Simulation summary

compound, symmetry, method, remark, result, measured
Zr26Pd27Sn25, R3, DFT-r2SCAN, the magnetic order is undecided, net spin moment 0.0 μB/atom, -
MgTiVO4(001), P4_122, DFT-r2SCAN, "on (001), C next to V, H to Mg", dissociative chemisorption energy of CH4 with fragments on neighbouring sites at the r²SCAN level -0.15 eV, -
Tl2S, Fd-3m, r²SCAN+rVV10, -, theoretical density 8.12 g/cc; energy above the lowest-energy combination of other phases 13 meV/atom; cohesion energy 3.00 eV atom⁻¹, "Tl2S (R-3): cohesive energy 2.52 eV per atom (heats of formation); Tl2S (carlinite, R-3): density 8.39 g/cm³ (single crystal)"
B13N11, C2/m, DFT-r2SCAN, -, net spin moment 0.0 μB/atom, -